First-principles data

- As2O5 (P212121), holes: r2SCAN+SOC (remark: The holes are so heavy that they may hop rather than move in bands, which the calculation assumes) maximum PF/τ at 300 K 9.3 ×10¹⁰ W/(m K² s), maximum PF/τ at 600 K 14 ×10¹⁰ W/(m K² s), maximum PF/τ at 900 K 15 ×10¹⁰ W/(m K² s)